DFT results

post-perovskite magnesium metagermanate (Cmcm) by r²SCAN -> maximum first-shell Ge–neighbour separation r$_{max}$ 1.908 Å
Ge2SSe3 (Cm), -3.6% biaxial strain in the (001) plane by r2SCAN+D3(BJ) -> maximum first-shell Ge–neighbour separation r$_{max}$ 2.353 Å, perpendicular strain ε$_{⊥}$ along the (001) normal 1.347 %
copper germanium telluride (Imm2), under uniaxial strain of -0.75% in the [001] direction by r²SCAN -> maximum first-shell Ge–neighbour separation r$_{max}$ 2.710 Å, mean transverse strain ε$_{trans}$ 0.289 %
GeBiTe$_{2}$Se (C2), -0.5% isotropic strain within the (001) plane by r2SCAN+D3(BJ) -> maximum first-shell Ge–neighbour separation r$_{max}$ 2.587 Å, perpendicular strain ε$_{⊥}$ along the (001) normal 0.437 %
SnGe$_{5}$ (Imm2) by r²SCAN -> maximum first-shell Ge–neighbour separation r$_{max}$ 2.647 Å
AuGeAs$_{2}$ (C2/m), at p = 5 GPa by r²SCAN -> maximum first-shell Ge–neighbour separation r$_{max}$ 2.727 Å, relative change in volume ΔV/V$_{0}$ -5.926 %
La$_{2}$ZrScGe$_{2}$ (Immm) by r²SCAN -> maximum first-shell Ge–neighbour separation r$_{max}$ 3.338 Å
SiGeO4 (P1), at 6 GPa by HSE06 -> maximum first-shell Ge–neighbour separation r$_{max}$ 1.737 Å, relative change in volume ΔV/V$_{0}$ -14.76 %
La3CuGe3 (Imm2), -2% biaxial strain in the (001) plane by r²SCAN -> maximum first-shell Ge–neighbour separation r$_{max}$ 2.611 Å, perpendicular strain ε$_{⊥}$ along the (001) normal 1.257 %
ordered Sn$_{0.375}$Si$_{0.125}$Ge$_{0.5}$ (Cm), at p = 1.5 GPa by r²SCAN -> maximum first-shell Ge–neighbour separation r$_{max}$ 2.636 Å, relative change in volume ΔV/V$_{0}$ -2.447 %
SnGe5Si2 (Cmm2), +3% biaxial strain in the (001) plane by r²SCAN -> maximum first-shell Ge–neighbour separation r$_{max}$ 2.611 Å, perpendicular strain ε$_{⊥}$ along the (001) normal -2.224 %
SiGe (Pmma), at 2 GPa by r²SCAN -> maximum first-shell Ge–neighbour separation r$_{max}$ 2.420 Å, relative change in volume ΔV/V$_{0}$ -2.217 %
CoGe2 (Cmce), +1.5% biaxial strain in the (001) plane by r²SCAN -> maximum first-shell Ge–neighbour separation r$_{max}$ 3.020 Å, perpendicular strain ε$_{⊥}$ along the (001) normal -0.996 %
SnGe5C2 (Cmm2), at 4 GPa by PBEsol (remark: doubtful: the cell's symmetry or starting geometry may have kept it from a lower structure) -> maximum first-shell Ge–neighbour separation r$_{max}$ 2.505 Å, relative change in volume ΔV/V$_{0}$ -3.973 %
germanium ditelluride (Fdd2), -1.5% isotropic strain within the (001) plane by r²SCAN -> maximum first-shell Ge–neighbour separation r$_{max}$ 2.604 Å, perpendicular strain ε$_{⊥}$ along the (001) normal 1.620 %
TiNiGe (Pnma), under uniaxial strain of +1% in the [010] direction by r²SCAN -> maximum first-shell Ge–neighbour separation r$_{max}$ 2.687 Å, mean transverse strain ε$_{trans}$ -0.328 %